Simulation summary

a-InGaZnO (In:Ga:Zn = 5:1:6), O atom (bonded to 1 In and 3 Zn at 1.94 to 2.05 Å), defect-free quenched configuration #4 by HSE06 on r2SCAN geometries (remark: such values missed their lab check; a learned potential made the glass) -> ¹⁷O C_Q -3.69 MHz
gaseous GaCl2(NSi2H6), name: dichloro(disilylamido)gallium by B2GP-PLYP-D3(BJ)//ωB97X-D3(BJ) -> IE_v 10.10 eV